{"formula": "(111) monoclinic AgLiF4 surface", "sg": "C2/c", "xc": "r2SCAN+rVV10", "surface energy per unit area [J/m2]": 0.48}
{"formula": "ThTi2O6", "sg": "C2/m", "case": "(10-1) surface", "xc": "r2SCAN meta-GGA", "surface energy per unit area [J/m2]": 0.93}
{"formula": "(112) tetragonal AlPt8PdCo4Fe2 surface", "sg": "P4/mmm", "xc": "r2SCAN meta-GGA", "surface energy per unit area [J/m2]": 2.05}
{"formula": "(10-10) hexagonal SnNi2 surface", "sg": "P6_3/mmc", "case": "spin-unpolarized", "xc": "r2SCAN meta-GGA", "remark": "perhaps lowered by a distortion", "surface energy per unit area [J/m2]": 1.31}
{"formula": "(0001) rhombohedral ThSc2CsAsTe3 surface", "sg": "R3m", "xc": "r2SCAN meta-GGA", "surface energy per unit area [J/m2]": 0.37}
{"formula": "ZnAl4", "sg": "R-3m", "case": "(01-12) surface", "xc": "r2SCAN meta-GGA", "surface energy per unit area [J/m2]": 0.99}
{"formula": "(131) monoclinic GaBeB3O7 surface", "sg": "C2/m", "xc": "r2SCAN meta-GGA", "surface energy per unit area [J/m2]": 1.07}
{"formula": "Mo2ZnN", "sg": "P63/mmc", "case": "(20-21) surface", "xc": "DFT (PBEsol)", "surface energy per unit area [J/m2]": 2.11}
{"formula": "(111) tetragonal AlZnLiAs2 surface", "sg": "P-4m2", "xc": "r2SCAN meta-GGA", "surface energy per unit area [J/m2]": 0.68}
{"formula": "(10-1) monoclinic YNdB2N4 surface", "sg": "C2", "xc": "r2SCAN meta-GGA", "surface energy per unit area [J/m2]": 1.44}
{"formula": "(211) pyrochlore Ta2Ca2O7 surface", "xc": "r2SCAN meta-GGA", "surface energy per unit area [J/m2]": 1.95}
{"formula": "(110) tetragonal PdCoFe6 surface", "sg": "P4/mmm", "xc": "r2SCAN meta-GGA", "surface energy per unit area [J/m2]": 2.33}
{"formula": "(11-20) rhombohedral HfBa4O6 surface", "sg": "R-3c", "xc": "r2SCAN meta-GGA", "surface energy per unit area [J/m2]": 0.66}
{"formula": "(1-10) triclinic Ti3Zn4Ge3O16 surface", "sg": "P-1", "xc": "r2SCAN meta-GGA", "surface energy per unit area [J/m2]": 1.06}
{"formula": "(1-10) triclinic V7Ni8BiSr2Ba2O32 surface", "sg": "P1", "xc": "r2SCAN+U", "surface energy per unit area [J/m2]": 0.88}
{"formula": "(20-21) hexagonal Ni7Sc3B2 surface", "sg": "P6_3/mmc", "case": "spin-unpolarized", "xc": "DFT (PBEsol)", "surface energy per unit area [J/m2]": 2.34}
{"formula": "(001) tetragonal Ca2SrSbI3 surface", "sg": "P4/mmm", "xc": "r2SCAN meta-GGA", "surface energy per unit area [J/m2]": 0.26}
{"formula": "(111) orthorhombic RhNi2Y3Sb3 surface", "sg": "Pnma", "case": "spin-unpolarized", "xc": "r2SCAN meta-GGA", "surface energy per unit area [J/m2]": 1.14}
{"formula": "Ni17Ga6O26", "sg": "P1", "case": "(110) surface", "xc": "r2SCAN+U", "remark": "may be polar", "surface energy per unit area [J/m2]": 1.50}
{"formula": "(010) orthorhombic Cu2O surface", "sg": "Cmme", "xc": "r2SCAN+U+rVV10", "surface energy per unit area [J/m2]": 0.93}
{"formula": "(10-10) hexagonal Nb2S3 surface", "sg": "P6_322", "xc": "r2SCAN meta-GGA", "surface energy per unit area [J/m2]": 1.51}
{"formula": "(11-20) rhombohedral Sc3BiGe12Se18 surface", "sg": "R-3", "xc": "r2SCAN+rVV10", "surface energy per unit area [J/m2]": 0.44}
{"formula": "(01-11) trigonal In2Te surface", "sg": "P-3m1", "xc": "r2SCAN+rVV10", "surface energy per unit area [J/m2]": 0.38}
{"formula": "(010) orthorhombic TaHfLaSrO7 surface", "sg": "Imma", "xc": "r2SCAN meta-GGA", "surface energy per unit area [J/m2]": 1.29}
{"formula": "(010) triclinic Cu5O5N surface", "sg": "P-1", "xc": "r2SCAN+U+rVV10", "remark": "perhaps lowered by a distortion", "surface energy per unit area [J/m2]": 1.32}
{"formula": "(102) orthorhombic HgAg48S23 surface", "sg": "Amm2", "xc": "r2SCAN meta-GGA", "remark": "perhaps lowered by a distortion", "surface energy per unit area [J/m2]": 0.47}
{"formula": "(20-21) hexagonal MoHfC2 surface", "sg": "P6_3/mmc", "xc": "r2SCAN meta-GGA", "surface energy per unit area [J/m2]": 2.98}
{"formula": "Cu16Cd8GeSi8Te7S24", "sg": "Cm", "case": "(001) surface", "xc": "r2SCAN meta-GGA", "surface energy per unit area [J/m2]": 0.43}
{"formula": "(011) orthorhombic Ga6CdMg16PbAg8S32 surface", "sg": "P222", "xc": "r2SCAN meta-GGA", "remark": "may be polar", "surface energy per unit area [J/m2]": 0.59}
{"formula": "(101) tetragonal Al4ZnNb10 surface", "sg": "P4_2/mnm", "xc": "r2SCAN meta-GGA", "surface energy per unit area [J/m2]": 2.34}
{"formula": "(001) orthorhombic Ni2Mg3 surface", "sg": "Cmmm", "case": "spin-unpolarized", "xc": "r2SCAN meta-GGA", "surface energy per unit area [J/m2]": 0.87}
{"formula": "(100) cubic Mn4SiSe8 surface", "sg": "F-43m", "xc": "r2SCAN meta-GGA", "surface energy per unit area [J/m2]": 0.14}